compound & functional & remark & atomic adsorption energy with respect to the isolated atom, once incorporated into or reconstructing the surface [eV] \\
\hline
a single Nb adatom at an A step (with a square microfacet) of Al(111) & r²SCAN+rVV10 & this method missed its lab check on metal adatoms; functionals disagree on its spin; one such structure, met by chance & -7.539 \\